DFT results

[HSE06 on r2SCAN geometries] isolated Ir atom dissolved in low-density a-SiO₂, charge state +1, EF at midgap, averaged over the lowest-energy site of each cell (remark: not checked against measurements; the glass is a bond-switching model): solution energy (against a free Ir atom) = -1.14 eV
[DD-PBE0 on HSE06 geometries] bixbyite Y2O3, Mn dopant on an Y site, net charge -1, electron spin 5/2, host Y site with 6 bonds to O averaging 2.28 Å, symmetry close to S6: net spin on all the Mn atoms = 4.72 electrons, net spin on all the O atoms = 0.26 electrons, net spin on all the Y atoms = 0.02 electrons
[HSE06 on r2SCAN geometries] a-InGaO (In:Ga = 1:5), In atom (bonded to 6 O at 2.16 to 2.25 Å), pristine, quenched model 4 (remark: such values missed their lab check, which had only other elements; a learned potential made the glass): quadrupole coupling C_Q of ¹¹⁵In = -127 MHz
[PBEsol ΔSCF on r2SCAN+rVV10 geometries] monoclinic HfO₂(-111) fluorinated to 18.3 F atoms/nm², O atom (bonded to C, and to Hf of the surface) of intact adsorbed CoCp(CO)2, adsorbate coverage of 0.76 per nm² (remark: not checked against measurements; the surface is metastable, as it has a lower form; a bond of the surface opens): core-level O 1s binding-energy shift (relative to O bonded to C in gaseous CoCp(CO)2) = 0.52 eV
[r2SCAN] Sn-doped InAlP₂ (P-4m2, 1.4×10²¹ cm⁻³, 12.5% of In sites substituted), long-range-ordered alloy, periodic impurities in the neutral charge state, lattice vectors from r2SCAN before doping, defect point group -42m (remark: not checked against measurements): mean nearest-neighbor distance of Sn = 2.579 Å, displacement of Sn from the lattice site = 0.00 Å, mean nearest-neighbor distance of the replaced atom in the undoped host = 2.538 Å
[ωB97X-D3(BJ)] gaseous Ti(OMe)4(NHMe2), name: (dimethylamine)tetramethoxotitanium: zero-point energy = 7.187 eV
[HSE06 on r2SCAN geometries] a-InZnO (In:Zn = 2:1), In atom (neighbours O at 2.13, 2.14, 2.18, 2.23 and 2.24 Å; H at 1.95 Å; nearest metal Zn at 3.29 Å; 1.95 Å from the defect) at an O vacancy holding one H (charge -1; as H on metal; the missing O was bonded to 4 In; nearest metals In at 2.0 Å, In at 2.2 Å, In at 2.3 Å, In at 2.6 Å and Zn at 3.5 Å) (remark: such values missed their lab check, which had only other elements; a learned potential made the glass; it may ionize in a larger cell; metals trap two of the electrons, and in HSE06 such forms are almost never as stable as charge +1): quadrupole coupling C_Q of ¹¹⁵In = -189 MHz, field-gradient asymmetry η = 0.67
[r2SCAN] Zn₂SnO₄ (P₄₁₂₂) with 12.5% of the Zn sites occupied by Mo (3.1×10²¹ cm⁻³), dopants neutral and periodically repeated, 6-fold coordinated by O, cell held at the undoped r2SCAN lattice (remark: not checked against measurements): mean linear lattice strain if the cell were freed = 1.050 %, lattice strain along c if the cell were freed = 1.195 %, lattice strain perpendicular to c if the cell were freed = 0.978 %, linear lattice strain per dopant density = 3.40 Å³, theoretical change in the band gap from the dopants' lattice strain alone = -0.135 eV
[r2SCAN+rVV10] hydroxylated anatase-phase TiO₂ (001), terminal OH site density 4.7 per nm², reaction OH* + MeSO3H → O3SMe* + H2O (surface group's replacement), A = 1.28 nm² per surface cell (remark: not checked against measurements; a higher saddle may lie on the way; the saddle covers only a later part of the step; the saddle covers only part of the step): reverse barrier (from the adsorbed products) = 0.10 eV
[ωB97M-V/C-PCM//B3LYP-D4] Si–N bond-breaking reaction in the etching of SiCN by aqueous HF₂⁻ with NH₄⁺, modeled by the Si(CH₃)(NH₂)₂-NHSiH₃ cluster, microsolvated by 3 additional H2O, c(preassociated etchant) = 1 mol/L, associative path (remark: this method missed its lab check): Gibbs energy of the product complex relative to the separated reactants (25 °C) = -39.8 kJ/mol
[r2SCAN] trinickel silicide in Pm-3m, Hf in solid solution, element-rich limits at μi = μi(pure element) or where a vacancy formation energy reaches zero, other compounds neglected (remark: this method missed its lab check; this route is in doubt): equilibrium activation energy of diffusion by Ni vacancies, from its most stable site (Ni-rich) = 4.29 eV, equilibrium activation energy of diffusion by Ni vacancies, from its most stable site (Si-rich) = 1.72 eV
[HSE06 ΔSCF on r2SCAN+rVV10 geometries] clean h-La₂O₃(0001) surface, O atom (in C5H7O2; bonded to C, and to 3 La of the surface) of reacted acetylacetone (enol) (split into C5H7O2 (on La) and H (on O)), adsorbate coverage of 0.83 per nm² (remark: its lab check passed, but had no case like this; the substrate's O line converged slowly; other products may be lower; a little less sure, as it converged slowly): core-level O 1s binding-energy shift (relative to the substrate's own line) = 3.02 eV